Computed values

Crystal & System & Theory & Remark & Charge state stable throughout the band gap of amorphous InGa3Zn2O8 [e] \\
\hline
Al on Ga's site near the interface of amorphous HfO2 on amorphous InGa3Zn2O8 & 3.0 Å into the amorphous InGa3Zn2O8 from interface 1 & HISS & one site in one model; shallow levels aren't counted & 0.00 \\
interstitial H near the interface of amorphous Al2O3 on amorphous InGa3Zn2O8 & 3.0 Å into the amorphous InGa3Zn2O8 from interface 2, bonded to 1 O at charge +1, bonded to 1 Ga + 1 In at charge -1 & TASK & one site in one model; shallow levels aren't counted; its depth differs with its charge & 1 \\